DFT results

wurtzite GaN with Sc on 20.8% of the cation sites, stress-free, one quasi-random Ga38Sc10N48 cell, single domain; r2SCAN (remark: the same calculation in r2SCAN+rVV10 missed its lab check); piezoelectric charge constant d33: 6.3 pm/V; piezoelectric charge constant d31: -2.7 pm/V; piezoelectric charge constant d15: -3.2 pm/V; d33,f of a substrate-clamped film along the c axis: 4.25 pm/V
gas-phase dissociative electron attachment e⁻ + Ge(OH)(OiPr) → Ge(OiPr)⁻ + OH; r²SCAN-D4//ωB97X-D3(BJ) (remark: not checked against measurements); reaction threshold energy from thermochemistry at 0 K: 3.60 eV
the reaction Ru(cyclo[CH2CHCHCHCHCH])(C6H6)* → Ru(C6H6)* + cyclo[CH2CHCHCHCHCH]* on Ru(10-11); rev-vdW-DF2 (remark: this method missed its lab check); activation energy (Ea) relative to the adsorbed reactant state: 0.26 eV
IrSi (Pnma), (001) surface, outer planes as cut: Ir/Ir/Si/Si at depths of 0.0/0.6/1.4/2.3 Å, axes: 5.6 × 3.3 × 6.3 Å; r²SCAN+rVV10//rev-vdW-DF2 (remark: not checked against measurements); γ_surf (at mid-range chemical potentials): 3.30 J m⁻²
reaction Mo(CH2CHCH2)Cp(CO)2* + O* → Mo(CH2CHCH2)(CO)2* + cyclo[CH(O)CHCHCHCH]* on Mo(110); harmonic transition-state theory on r²SCAN+rVV10//rev-vdW-DF2 (remark: the same calculation in rev-vdW-DF2 missed its lab check on barriers; the saddle is only one stage's, and another may be higher; DFT didn't follow the whole path); lg(kf/s⁻¹) at 200 °C, site-normalised, unit coverages: -26.0; lg(kf/s⁻¹) at 300 °C, site-normalised, unit coverages: -19.2; lg(kf/s⁻¹) at 400 °C, site-normalised, unit coverages: -14.5; log10 kb (s⁻¹ per site, unit coverages) at 300 °C: -9.7
wurtzite GaN (P63mc), Fe on Ga's site, charge 0, spin 5/2, about C3v symmetry, nucleus: Ga with 4 N at 1.95 to 1.96 Å, 5.18 Å from the atom with the most spin; PBEsol on HSE06 geometries (remark: the isotropic part lacks core polarization); ⁶⁹Ga isotropic hyperfine coupling: -0.33 MHz; dipolar hyperfine coupling T(⁶⁹Ga) (A∥ = A_iso + 2T): 0.12 MHz
wurtzite GaN with Sr on 8.33% of the cation sites and Sn on 8.33% of the cation sites, stress-free, one quasi-random Ga40Sr4Sn4N48 cell, lowest unconstrained path found for polarization reversal in 48 formula units; r2SCAN (remark: not checked against measurements); activation barrier for ferroelectric switching: 88.8 meV per formula unit
gas-phase reaction SeHF → Se + HF; ωB97M-V//PBE0-D3(BJ) (remark: not checked against measurements; spin-contaminated; the products need a change of spin); Δ‡H at 298 K (one step): 202.9 kJ mol⁻¹; single-step Gibbs free energy barrier at 298 K and 1 bar: 202 kJ mol⁻¹; single-step Gibbs free energy barrier at 500 K and 1 bar: 202 kJ mol⁻¹; single-step Gibbs free energy barrier at 700 K and 1 bar: 202 kJ mol⁻¹
isolated slab with 6 metal-atom layers built from bulk P21/c HfO2 in the (001) orientation, pristine surface, (1×2) cell; HSE06 on r²SCAN+rVV10 geometries (remark: not checked against measurements; the k-mesh can miss a band edge); Eea relative to the bulk conduction-band edge (mean of both sides): 3.16 eV
6-atom Rh cluster on bare W-terminated WC(0001), not reacted with the substrate; PBEsol (remark: the same calculation in r2SCAN+rVV10 missed its lab check; a larger cell may hold a lower, longer shape); energy of the heaped or upright form less the flat-lying form: 2.62 eV
Al(NMe2)3 adsorbed on amorphous SiO2 with 4.1 OH per nm², coverage 0.69 × 10¹⁴ cm⁻², molecular state; r²SCAN+rVV10 (remark: one small patch, and a learned potential made the glass; the surface is metastable, as it has a lower form; at best metastable, as a reacted form is lower in r2SCAN+rVV10); surface preparation energy (distortion to the adsorption geometry): 1.99 eV; distortion energy of the adsorbate, E_dist,ads: 1.28 eV; interaction energy of adsorbate and substrate frozen in their adsorbed geometries: -4.84 eV; ΔEc,nl on adsorption (nonlocal dispersion term): -0.72 eV
methyl-terminated OSG (SiCOH) with Me/Si ≈ 0.67 (Si27C18O45H54 cell), reaction Si-O + H2 → Si-H + H-O of one molecule with one Si-O bond, cleavage of one 1.63 Å bond chosen for a low-lying product, between an attacked Si bonded to 3 O and 1 C and a leaving O bridging 2 Si at an angle of 140°; transition-state theory on r²SCAN+rVV10 (remark: not checked against measurements; the glass is a bond-switching model; no tunnelling or back reaction); common logarithm of the preexponential factor A in s⁻¹ (T = 900 °C, zero-point contribution included): 9.1